DFT results

We ran r2SCAN on SrPd₂In in R3̄m, No. 166 and found that its volume is 24.0 Å³ per atom.
When SbSCl in Pnma, No. 62 is calculated with r²SCAN with spin–orbit coupling, the valence spin splitting is 0.00 meV, the valence spin splitting coefficient α is 0.00 eV Å, the conduction spin splitting is 0.00 meV and the conduction spin splitting coefficient α is 0.00 eV Å.
When Li₂BaAl₂Ge₂ in R3̄m, No. 166 is calculated with r2SCAN, the states at the Fermi level is 0.14 per eV per atom.
We ran r2SCAN on Ti6Ni5Ru in C2/m and found that its states at the Fermi level is 0.73 per eV per atom.
When CuHgPO₄ in C2/m, No. 12 is calculated with r2SCAN, the electrons per atom (filled shells, Cu 3d) is 9.2, the band centre from the valence band top (filled shells, Cu 3d) is -2.10 eV, the electrons per atom (filled shells, Hg 5d) is 9.9, the band centre from the valence band top (filled shells, Hg 5d) is -5.21 eV, the electrons per atom (filled shells, P 3p) is 1.1 and the band centre from the valence band top (filled shells, P 3p) is -5.51 eV.
When CsCrH₃ in P6₃/mmc, No. 194 is calculated with r2SCAN, the states at the Fermi level per eV per atom of its element (Cr 3d) is 0.18 and the states at the Fermi level per eV per atom of its element (H 1s) is 0.036.
When CaPt₂As₂ in P4/nmm, No. 129 is calculated with r2SCAN, the volume is 19.3 Å³ per atom.
When Li₆OF₄ in Cmcm, No. 63 is calculated with r2SCAN, the nearest neighbours (Li–O) is 1.86 Å and the nearest neighbours (Li–F) is 1.88 Å.